Computed values

1. an O vacancy in a stack of amorphous HfO2 between W(110) electrodes, 1.2 Å from the electrode's outer plane at interface 1, at a site bonded to 1 Hf + 3 W, 8.8×10¹³ per cm²: DFT (r2SCAN) (remark: one site in one model; only its sign was checked against measurements) electron injection barrier shift (positive = EWF increase) 0.08 eV
2. hexagonal La2O3 in P-3m1, F on O's site, in its lowest form at each charge: DD-r2SCAN (remark: unreliable, as a carrier is only weakly bound; not checked against measurements) slope of defect formation energy vs. (001) biaxial tensile strain, charge state -1, Fermi level at VBM -133 meV/%, dE_f/dε for uniaxial stress ∥ [100] (ε > 0 in tension, q = -1, EF = E_VBM, min. over orientations) -26 meV/%, formation energy change per unit tensile strain under [100] uniaxial stress, highest value over orientations, q = -1, EF at the valence band maximum -25 meV/%
3. Ir(111) whose terrace holds 1.0 F atoms per nm², etch step *Ir + *F → IrF(g) (the Ir is an adatom, and takes F from the terrace), 1.02 nm² cell: rev-vdW-DF2//r2SCAN+rVV10 (remark: not checked against measurements; the open-shell product is less sure) E_des of the product from its lowest-energy adsorbed state found 6.25 eV
4. N-doped amorphous In-Ga-O (one N_O, In:Ga = 1:2), at an O site originally bonded to Ga at 1.84 Å, Ga at 1.88 Å, In at 2.17 Å: DD-PBE0 (remark: a learned potential made the glass; not checked against measurements, and a related check on crystals missed; a single hole may be bound too weakly; one site in one model; includes a lasting rearrangement of the glass) correlation energy U including structural relaxation -0.10 eV
5. one Cu atom on free-standing monolayer 1H-MoS2 with two neighbouring empty S columns: RPBE on r2SCAN+rVV10 geometries (remark: the same calculation in r2SCAN+rVV10 missed its lab check; a lower state that displaces an atom of the sheet isn't counted) −ΔE_ads at the most stable site, relative to the free atom 2.45 eV, ΔE at the most stable site, relative to an adatom on the defect-free sheet -1.68 eV
6. W2C in P-31m, Ag migration by the interstitial mechanism: DFT (r2SCAN) (remark: not checked against measurements) Em in the (001) plane 1.56 eV, upper-bound activation energy for migration in three dimensions 3.40 eV, highest saddle-point energy along the Ag diffusion path relative to bulk Ag 7.67 eV
7. SiF2 adsorbed at the bare (-111) face of monoclinic HfO2, coverage 0.76 per nm², intact: r2SCAN+rVV10 (remark: a bond of the surface opens) surface preparation energy (distortion to the adsorption geometry) 7.06 eV, deformation energy of the adsorbate 0.04 eV, adsorbate-surface interaction energy E_int at the adsorbed geometry -7.54 eV, non-local dispersion part of the adsorption energy -0.27 eV, ΔZPE_ads 0.12 eV, highest normal-mode wavenumber of the adsorbate in the harmonic approximation 1004 cm-1
8. amorphous In-Ga-Zn-O (In:Ga:Zn = 5:1:6), O atom (neighbours In at 2.14 Å (which has 6 O), In at 2.20 Å (5 O), In at 2.21 Å (6 O)), defect-free, quenched sample 2, 1 eV broadening, energy scale calibrated to ZnO's measured peak: r2SCAN with a full core hole (remark: such values missed their lab check; a learned potential made the glass) O K-edge onset energy (σ = 0.25 Mb) 531.12 eV, O K-edge XAS centroid (528–548 eV) 538.06 eV, O K-edge XANES peak energy (peak 1 of 2) 532.9 eV, energy of the 2nd of 2 maxima in the oxygen K-edge X-ray absorption spectrum 537.3 eV
9. bare Ru(0001) surface, reaction HfI4 → HfI3* + I* at a full inhibitor layer of pyridine (bound by pyridine → pyridine*; 2.5 per nm²), less one molecule per cell,, 1.57 nm² cell: optB88-vdW//r2SCAN+rVV10 (remark: not checked against measurements; other bonds change too; the inhibitors move aside, over an unknown barrier) transition-state energy referenced to the reactants at infinite separation -3.40 eV, activation barrier from the adsorbed state 0.23 eV, transition-state energy difference between the inhibited and uninhibited surfaces (inhibited − uninhibited, each at its best site) 1.24 eV, ΔE_rxn (separated reactants → adsorbed products) -3.52 eV
10. the gas-phase ligand exchange MoH2Cp2 + SiH2I2 → MoHCp2I + SiH3I: transition-state theory with Eckart tunneling on PBE0-D3(BJ)//ωB97X-D3(BJ) (remark: not checked against measurements; part of the path wasn't followed, so the barrier may be higher) log10 rate constant (cm3 molecule-1 s-1, 100 °C, high-P limit) -26.8, log10 rate constant (cm3 molecule-1 s-1, 200 °C, high-P limit) -24.4, log10 rate constant (cm3 molecule-1 s-1, 300 °C, high-P limit) -22.7, log10 rate constant (cm3 molecule-1 s-1, 400 °C, high-P limit) -21.6
11. pristine m-WO3(001), ordered monolayer of the carboxylic acid C12H24O3 (R-COOH → RCOO* + H*, R = 11-hydroxyundecyl, H* on a surface anion), 3.69 molecules per nm², 2 per cell: rev-vdW-DF2 (remark: this kind of calculation missed its lab check; such changes were mostly too negative; protons moved, so the layer isn't quite the equation's product) ΔΦ (vacuum level shift, no band bending) -1.72 eV
12. diamond-cubic Ge in Fd-3m, interstitial Al, charge +1, no free-carrier scattering, 1e20 defects/cm³: PBEsol (partly with r2SCAN force constants) + T-matrix and Boltzmann transport (remark: the same calculation in r2SCAN missed its lab check on dopants that give free carriers; from a small supercell, whose images affect the defect strongly; the host's gap nearly or wholly closes in this functional) ⟨τph-def⁻¹⟩ at 0.5 THz 0.036 ns⁻¹, ⟨τph-def⁻¹⟩ at 1 THz 0.67 ns⁻¹, ⟨τph-def⁻¹⟩ at 1.5 THz 17 ns⁻¹, ⟨τph-def⁻¹⟩ at 2 THz 41 ns⁻¹, ⟨τph-def⁻¹⟩ at 3 THz 42 ns⁻¹, ⟨τph-def⁻¹⟩ at 4 THz 250 ns⁻¹